{"compound": "Ge₄SSe₂Te", "space_group": "Pm", "method": "GGA-PBEsol", "remark": "doubtful", "CBM effective mass [m0]": 0.22}
{"compound": "La₂PbS₄", "space_group": "I4̄2d", "system": "-3% uniaxial strain along [110]", "method": "GGA-PBE", "remark": "doubtful", "CBM effective mass [m0]": 0.54}
{"compound": "LiBiSe₂", "space_group": "R3̄m", "method": "GGA-PBE", "CBM effective mass [m0]": 0.18}
{"compound": "LiInPBr", "space_group": "R3m", "method": "LDA", "CBM effective mass [m0]": 0.41}
{"compound": "CdAl4O7", "space_group": "C2/c", "system": "+1.2% uniaxial strain along [100]", "method": "r²SCAN", "CBM effective mass [m0]": 0.42}
{"compound": "Na₂CuF₄", "space_group": "P2₁/c", "system": "+1% uniaxial strain along [010]", "method": "SCAN", "remark": "doubtful", "CBM effective mass [m0]": 6.04}
{"compound": "Nb₂O₅", "space_group": "Pbam", "system": "+1% uniaxial strain along [010], other dimensions held", "method": "WC", "CBM effective mass [m0]": 0.94, "expt.": "Nb2O5 (α): electron mass 4 m_e (oxygen-deficient, n-type, Seebeck effect)"}
{"compound": "PbLa₂ZrO₆", "space_group": "I4̄2m", "method": "GGA-PBE", "remark": "doubtful", "CBM effective mass [m0]": 1.77}
{"compound": "Ge₃Hf₃N₈", "space_group": "P6̄", "method": "rSCAN", "CBM effective mass [m0]": 0.33}
{"compound": "elpasolite Cs₂NaYCl₆", "method": "GGA-PBEsol", "CBM effective mass [m0]": 1.34}
{"compound": "Ge3Si7", "space_group": "Imm2", "system": "-0.8% biaxial strain in the (001) plane", "method": "GGA-PBEsol", "remark": "doubtful: the gap is so narrow that the bands may be inverted", "CBM effective mass [m0]": 0.26}
{"compound": "GaAl₂N₂P", "space_group": "P2₁", "system": "+1% uniaxial strain along [100]", "method": "GGA-PBE", "CBM effective mass [m0]": 0.23}